DFT results

Task: estimate the r²SCAN-D4/SMD//B3LYP-D4 with no outer waters result for the aqueous conversion of [SrCl(H2O)7]⁺ (square antiprismatic, singlet) to [SrCl(H2O)6]⁺ (pentagonal bipyramidal, singlet) (equation balanced using liquid H2O) (remark: not checked against measurements).
Answer: standard Gibbs energy change at 25 °C 2.6 kJ/mol

Q: What does rev-vdW-DF2 give for the band of the C-H stretch of CH2 bonded to C and N (mixed with the symmetric C-H stretch of CH3 bonded to N; the lower in wavenumber of 2 such; one mode per cell) at the reacting site after the step O-H* + Hf(NEtMe)4 → O-Hf(NEtMe)3* + HNEtMe on Ge(100)-(2×1) with coadsorbed OH and H (one pair per dimer, all OH along one edge of the dimer row) (computational cell 1.3 nm² in area) (remark: the product may have lower forms)?
A: The mean length of the stretching bonds is 1.112 Å.

Q: What does DFT (r2SCAN) give for S substituting for Si at the coincidence interface of C54 TiSi2(001) with Si-terminated 3C-SiC(111) (one solute per 0.59 nm² of interface, 3:7 surface-cell match, rotation angle 10.7°, SiC under 1.6% and 1% in-plane strain, a shortest, c longest) (remark: this method missed its lab check; an idealized interface, with no sites tried inside the SiC)?
A: The Rice-Wang change in the work of separation per solute atom (negative if embrittling) (solute on the TiSi2 fracture surface) is -1.17 eV and the change in the work of separation per area (solute on the TiSi2 fracture surface) is -0.32 J/m².

Q: What does PBE0-D3(BJ)//ωB97X-D3(BJ) give for gaseous Nb(NMe2)2 (name: bis(dimethylamido)niobium) (remark: not checked against measurements)?
A: The vertical ionization energy is 5.96 eV, the adiabatic ionization energy is 5.61 eV, the vertical electron affinity is 0.11 eV, the adiabatic electron affinity is 0.15 eV and the anion vertical detachment energy is 0.17 eV.

Task: estimate the hybrid DFT (HSE06) result for gadolinium- and titanium-doped Pca2_1 HfO2 with the two dopants on 12.5% and 6.25% of the cation sites respectively and 3.12% of the O sites vacant for charge compensation (stress-free, Hf26Gd4Ti2O62 SQS supercell, one configuration) (remark: not checked against measurements; the polar phase is strongly distorted).
Answer: lattice constant a 5.227 Å, lattice constant b 5.094 Å and lattice constant c 5.103 Å

Task: estimate the r²SCAN+rVV10 result for a free-standing (101) slab of tetragonal (P42/nmc) Hf0.5Zr0.5O2 with 6 cation layers (indices in the a, b, c = 3.6, 3.6, 5.2 Å setting, Hf/Zr alternating plane by plane, after adsorption of 2 H2O per side per 45 Å² cell) (remark: not checked against measurements; sensitive to the arrangement of H; the k-mesh can miss a band edge).
Answer: electron affinity (from the bulk band edge, face with the higher vacuum level) 2.35 eV and electron affinity (from the bulk band edge, face with the lower vacuum level) 2.19 eV

Q: What does PBE0-D3(BJ)//ωB97X-D3(BJ) give for the gas-phase dissociative electron attachment e⁻ + MnO2F → MnO2⁻ + F (remark: not checked against measurements; a ground state's spin is unsure)?
A: The thermochemical threshold energy at 0 K is 1.77 eV.

Task: estimate the optB88-vdW//rev-vdW-DF2 result for the reaction Mo(CH3NCH2)(N(CH3)2)* → Mo(N(CH3)2)* + CH3NCH2* on Mo/N-terminated β-Mo2N(001) (remark: this method puts whole depositions too far uphill).
Answer: reaction energy (each species adsorbed separately) 0.63 eV

Q: What does optB88-vdW//rev-vdW-DF2 give for IrF5(ads) on IrSi(011) (b < a < c setting) with outermost Si layer (remark: the same calculation in rev-vdW-DF2 missed its lab check on binding energies; some starts fell apart, so it may be short-lived)?
A: The harmonic free energy of adsorption at 10 Pa (200 °C) is -4.38 eV, the harmonic free energy of adsorption at 10 Pa (300 °C) is -4.09 eV and the harmonic free energy of adsorption at 10 Pa (400 °C) is -3.79 eV.

Task: estimate the BEEF-vdW on rescaled rev-vdW-DF2 geometries result for Br in place of one Al atom 2.3 Å below the Al-terminated θ-CuAl2(001) surface (Br relaxes off the site) (remark: the same calculation in rev-vdW-DF2 missed its lab check on pure metals; metastable, as a structure with a displaced host atom lies over 1 eV lower).
Answer: substitution energy (Br taken from gaseous HBr minus ½ H2, Al returned to solid Al) 2.46 eV and segregation energy (from the like site 4.7 Å deep, negative if this site is favored) 0.34 eV

Task: estimate the HISS result for N on O's site in amorphous In-Ga-Zn oxide (In:Ga:Zn = 1:2:1) (at an O site originally bonded to Ga at 1.86 Å, In at 2.06 Å, In at 2.16 Å) (remark: a learned potential made the glass; not checked against measurements, and a related check on crystals missed; a single hole may be bound too weakly; one site in one model; may include the glass's own relaxation).
Answer: transition level below conduction band (+1/0) 1.75 eV, transition level below conduction band (0/-1) 0.95 eV, transition level above valence band (+1/0) 1.88 eV and transition level above valence band (0/-1) 2.68 eV

Q: What does PBEsol on HSE06 geometries give for substitutional Ge on the Si site adjacent to a H interstitial defect in α-quartz silica (charge 0, spin 1/2, about C1 symmetry, nucleus: O with 1 Si at 1.62 Å and 1 Ge at 1.80 Å, 1.8 Å from the atom with the most spin) (remark: this charge is never the stable one)?
A: The isotropic ¹⁷O hyperfine coupling a is -55.8 MHz, the axial ¹⁷O hyperfine coupling b (A∥ = a + 2b) is -18.8 MHz, the quadrupole coupling eQVzz/h of ¹⁷O is -5.07 MHz and the net spin on the atom (in its Voronoi cell) is 0.113 electrons.